First-principles data

ωB97X-D3(BJ) run on gas-phase oxidative addition NbHCp2 + HCl → NbH2Cp2Cl (remark: the path may end in a higher isomer of the product) finished: Cl–H distance in the product (broken bond) = 3.77 angstrom, MBO(Cl···H) for the cleaved bond in the product = 0.00, interatomic distance R(Nb-Cl) of the newly created bond in the product = 2.50 angstrom, Nb-Cl Mayer BO (bond formed, product) = 0.84, interatomic distance R(Nb-H) of the newly created bond in the product = 1.69 angstrom, Nb-H Mayer BO (bond formed, product) = 0.81